Simulation summary

| Compound | Symmetry | Case | Theory | Remark | Result | measured |
|---|---|---|---|---|---|---|
| sulfur(VI) fluoride (SF6) | C2/m | - | the Bethe-Salpeter equation for an X-ray absorption spectrum (on r2SCAN's bands) | at one of F's 6 sites | cross-section at the first peak of the F K edge by the Bethe-Salpeter equation 2.89 Mb | - |
| La2Cu2Sn | P4/mbm | - | Meep, on r2SCAN | - | wire-grid extinction ratio at 365 nm 26.0 dB; wire-grid transmittance at 365 nm 66 % | - |
| Nb2Pd(001) surface | I4/mmm | - | r2SCAN | - | surface energy 1.91 J/m2 | - |
| Tl2Cu2SnTe4 | Fmm2 | - | r2SCAN | - | density 7.36 g/cm³; energy above competing phases 24 meV/atom; cohesive energy 2.93 eV/atom | - |
| In2Se2S | I4_1md | - | r2SCAN+rVV10 | - | net magnetic moment 0.00 μB/atom | - |
| MgBeSi2P4 | I-4 | temperature: 900, bands: hse06, doping: 19 | Boltzmann transport at a constant relaxation time (r2SCAN's bands fitted to HSE06's, with spin-orbit coupling) | - | Seebeck coefficient with 10¹⁹ electrons per cm³ at 900 K from the bands alone -380 μV/K; conductivity mass with 10¹⁹ electrons per cm³ at 900 K 0.41 mₑ; complexity factor with 10¹⁹ electrons per cm³ at 900 K 1.9; peak power factor with electrons at 900 K for 10 fs 48.5 μW/(cm K²); peak power factor with electrons at 900 K for 10 fs along the best axis 53.1 μW/(cm K²); ratio of the best axis's peak power factor with electrons at 900 K to the worst axis's at that doping 1.4 | - |
| Ag2SiO3 | P212121 | - | HSE06 | - | calculated least direct gap 2.15 eV; density 5.90 g/cm³; energy above competing phases 21 meV/atom | density = 6070 kg/m³, or 6.07 g/cm³ (orthorhombic) |
| Hf2TaSi2 | P4/mbm | - | r2SCAN | - | density 11.54 g/cm³; energy above competing phases -27 meV/atom; cohesive energy 6.84 eV/atom; states at Fermi level 0.31 per eV per atom | - |